Formula  Space group  Case  Functional  Remark  Result
gaseous SiClBr⁻  -  doublet, anion of: bromochlorosilylene  ωB97X-D3(BJ)  -  harm. freq. (mode 1/3, ascending) 131 cm⁻¹; harm. freq. (mode 2/3, ascending) 316 cm⁻¹; harm. freq. (mode 3/3, ascending) 406 cm⁻¹
nitrogen substituting for oxygen in amorphous indium gallium zinc oxide (In:Ga:Zn = 2:1:1)  -  at an O site originally bonded to Ga at 1.83 Å, Ga at 1.84 Å, Zn at 2.03 Å, Fermi level at the conduction band minimum, against ½N2 and ½O2  r²SCAN  a learned potential made the glass; not checked against measurements, and a related check on crystals missed; one site in one model  formation energy in charge state +1 5.25 eV; formation energy in charge state -1 4.11 eV
hcp Ru(0001) / 3 atomic planes of O-terminated rutile RuO2(100) / hcp Ru(0001) junction  -  listed from the bottom up, matched at 12:5:12 surface cells, strained by up to 3%, close-packed rows parallel  PBEsol  the same calculation in r2SCAN missed its lab check; an idealized interface; a layer is distorted or partly rebuilt; a lower structure may exist  interface work of adhesion, RuO2/top Ru 4.62 J m-2
SiI2(ads) → SiI(ads) + I(ads) on Si-terminated C54-phase TiSi2(111)  -  -  rev-vdW-DF2  not checked against measurements  ΔE_rxn (species adsorbed separately) -0.15 eV
precursor complex in the gas-phase ligand metathesis of NbBr5 with Al(CH3)2Cl giving NbBr4Cl and Al(CH3)2Br  -  singlet  PW6B95-D3(BJ)//ωB97X-D3(BJ)  not checked against measurements  enthalpy minus the summed enthalpies of the isolated reactants, all at 298 K -39.3 kJ/mol
extra Mg atom in ordinary-density amorphous SiO2 built by bond switching  -  charge +1, Fermi level at mid-gap, mean over cells' lowest sites  r²SCAN  not checked against measurements; the glass is a bond-switching model  solution energy with respect to elemental bulk Mg 0.63 eV; solution energy relative to a free Mg atom -1.08 eV
exchange reaction WOCl4(g) + SiH(CH3)3(g) → WH(O)Cl3(g) + SiCl(CH3)3(g)  -  -  ωB97M-V//ωB97X-D3(BJ)  not checked against measurements  ΔrH(298 K) -45.5 kJ/mol; reaction Gibbs free energy (T = 100 °C, p = 1 bar) -52.0 kJ/mol; reaction Gibbs free energy (T = 200 °C, p = 1 bar) -53.9 kJ/mol; reaction Gibbs free energy (T = 300 °C, p = 1 bar) -55.9 kJ/mol; reaction Gibbs free energy (T = 400 °C, p = 1 bar) -57.8 kJ/mol
gas-phase ligand exchange SiH2Cl2 + SiH2Cl2 → SiHCl3 + SiH3Cl  -  -  transition-state theory with Eckart tunneling on PBE0-D3(BJ)//ωB97X-D3(BJ)  not checked against measurements  log₁₀[k∞(100 °C)/(cm³ molec⁻¹ s⁻¹)] -36.5; log₁₀[k∞(200 °C)/(cm³ molec⁻¹ s⁻¹)] -31.8; log₁₀[k∞(300 °C)/(cm³ molec⁻¹ s⁻¹)] -28.7; log₁₀[k∞(400 °C)/(cm³ molec⁻¹ s⁻¹)] -26.6
non-polar orthorhombic (Pbcn) ZrO2 with Sc on 12.5% of the cation sites and Nb on 12.5% of the cation sites  -  stress-free, one quasi-random Zr24Sc4Nb4O64 cell  r²SCAN  not checked against measurements  ΔE vs. Pca2_1 34.5 meV per formula unit
gas-phase ion-pair formation e⁻ + CuCp(PMe3) → Cu(PMe3)⁺ + Cp⁻ + e⁻  -  -  ωB97M-V//ωB97X-D3(BJ)  not checked against measurements  Eth (thermochemical, 0 K) 6.96 eV
HfZrO4  Pc  F on O's site next to Mg on Hf's site, polar orthorhombic phase, Hf and Zr in alternate (001) planes, charge -1, on the O site with 2 Hf at 2.04 to 2.13 Å and 1 Zr at 2.17 Å  r²SCAN  -  Bader partial charge q on one hafnium atom lying 3.0 Å from the defect center 2.66 e; average net Bader charge of 3 oxygen atoms at a distance of 3.2 Å from the defect centre -1.33 e; Bader partial charge q on one oxygen atom lying 3.4 Å from the defect center -1.34 e; Bader partial charge q on one zirconium atom lying 3.4 Å from the defect center 2.65 e; average net Bader charge of 2 oxygen atoms at a distance of 3.5 Å from the defect centre -1.34 e; Bader partial charge q on one hafnium atom lying 3.8 Å from the defect center 2.65 e
elementary step *COOH → *CO2 + *H on tetragonal-phase MoSi2(110) with mixed Mo/Si termination  -  -  r2SCAN+rVV10//rev-vdW-DF2  the same calculation in rev-vdW-DF2 missed its lab check  activation energy (Ea) relative to the adsorbed reactant state 0.88 eV
otherwise H-covered Si(001)-2×1  -  band of the antisymmetric deformation of SnH3 bonded to Ge (2 modes per cell) at the reacting site after the step SnH4(g) → SnH3* + H* (at the two atoms of one dimer (bare Ge and bare Ge)), 2.4 nm² cell  r2SCAN+rVV10  the product may have lower forms  harmonic freq. (intensity-weighted avg.) 716 cm⁻¹; harmonic vibrational frequency upon H-to-D isotopic substitution 508 cm⁻¹
orthorhombic Ta3N5  -  Co interstitial (Co_i)  HSE06  a lower state may be missing; less sure for a partly filled d or f shell; this method missed its lab check  double donor level (2+/+) above Ev 1.67 eV; double donor level (2+/+) below Ec 0.60 eV
the gas-phase dissociative electron attachment e⁻ + LaHCl2 → LaCl2 + H⁻  -  -  PBE0-D3(BJ)//ωB97X-D3(BJ)  not checked against measurements  Eth (thermochemical, 0 K) 2.19 eV
amorphous InGaZnO_x (In/Ga/Zn molar ratio 4/2/3)  -  Ga atom (bonded to 4 O; 3.95 Å from the defect) at an O vacancy (charge +2; the missing O was bonded to 2 In and 2 Zn; nearest metals Zn at 2.3 Å, In at 2.5 Å, Zn at 2.6 Å, In at 3.1 Å and In at 3.3 Å)  r²SCAN  not checked against measurements; a learned potential made the glass; without the cell's charged background, about 0.2 eV higher per unit of positive charge; with the core hole its sign may differ  initial-state chemical shift of the Ga 1s binding energy from its mean in the defect-free film 0.15 eV; Ga 1s binding energy shift in the initial-state approximation, relative to the same atom without the defect 0.05 eV